First-principles data

Crystal & Symmetry & System & Functional & Remark & Result \\
\hline
Sb2Se2Te & R-3m & +1% uniaxial strain along [0001] & r2SCAN+D3(BJ) & - & calculated bandgap 0.55 eV \\
Ta2NbB6 & R-3m & - & rMS-RPBEl & - & electronic density of states near the Fermi level (within about 0.2 eV) 0.328 states/eV per atom \\
InGa2AlP4 & I-4 & - & PBEsol & - & average volume per atom 21.4 Å3/atom \\
TiMgF6 & R-3, no. 148 & - & PBEsol & doubtful: the cell may not be fully relaxed & C44 34.23 GPa \\
Hf3TiTa4Si4 & Amm2 & -1% uniaxial strain along [010] & TPSS & - & calculated bandgap 0.00 eV \\
CaMg2NiSe4 & Fmmm & - & MACE-MPA-0 (machine-learned potential) & - & Debye temperature ΘD from the average sound velocity 329.4 K \\
ordered Si1.5Ge0.5C & Cm, no. 8 & -0.75% biaxial strain in the (001) plane & PBEsol & - & average volume per atom 13.0 Å3/atom \\
RuNaS2 & P-3m1, no. 164 & - & r2SCAN+SOC & - & electronic density of states near the Fermi level (within about 0.2 eV) 0.987 states/eV per atom \\
W2HfTa & Fm-3m, no. 225 & - & PET-MAD-S 1.6 (machine-learned potential) & - & bulk modulus K 183 GPa \\
ZnCd7S7Se & R3m, no. 160 & - & Stillinger-Weber (force field) & without LO-TO splitting & highest Γ-point phonon frequency 423 cm^-1 \\
MnPt3Fe4 & Pmmm, no. 47 & - & r2SCAN & - & longitudinal sound speed in the polycrystalline material 4.542 km/s; aggregate shear-wave velocity VS 2.170 km/s; Debye temperature ΘD from the average sound velocity 302.3 K \\
Pb3Mg2Se3S2 & Imm2, no. 44 & -1.5% uniaxial strain along [100] & HSE06 & - & lattice constant a 3.990 angstrom; unit cell dimension b 5.928 angstrom; c-axis lattice parameter 20.93 angstrom; theoretical density 6.515 g cm⁻³; average nearest-neighbour interatomic distance 2.760 angstrom; shortest Pb nearest-neighbour distance 2.824 angstrom \\
FeAl5V2 & P-4m2, no. 115 & - & PBEsol & not the ground state & formation enthalpy -0.20 eV atom⁻¹ \\
Cd2SnSTe2 & Imm2, no. 44 & on the lattice of SnGe2STe2 & PBEsol & - & electronic density of states near the Fermi level (within about 0.2 eV) 0.213 states/eV per atom \\
PbPtU & P-62m, no. 189 & - & BLYP+SOC & - & net spin moment 0.76 μB per atom \\
SnLi2O3 & Cmc2_1, no. 36 & - & MACE-MPA-0 (machine-learned potential) & - & formation enthalpy -1.90 eV atom⁻¹ \\
BiCuO2 & P6_3/mmc, no. 194 & - & rSCAN & doubtful: it includes the strain energy of another functional's geometry & formation enthalpy -0.86 eV atom⁻¹ \\
CdBH5 & C2/c, no. 15 & - & PBEsol & - & formation enthalpy 0.07 eV atom⁻¹ \\
C9H8ClNO3 & P-1, no. 2 & at 6 GPa & HSE06+D3 & doubtful & hole conductivity effective mass (directional harmonic mean) 4.035 mₑ \\
NbCo3B2 & P6/mmm & - & HSE12s & - & electronic density of states near the Fermi level (within about 0.2 eV) 0.289 states/eV per atom \\
GaMn2Re & Fm-3m, no. 225 & - & PBEsol & - & lowest ω_opt(Γ) (< 0 if imaginary) 116.8 cm^-1 \\
CrCa2O4 & I4/mmm, no. 139 & spins ferromagnetic & HSE06 & - & highest spin magnetic moment among all atomic sites 1.880 μ_B \\
GeSb2S4 & I-4m2, no. 119 & - & r2SCAN & - & average volume per atom 23.0 Å3/atom \\
orthorhombic FeS2 & - & - & r2SCAN & - & calculated direct gap Eg,dir 1.654 eV \\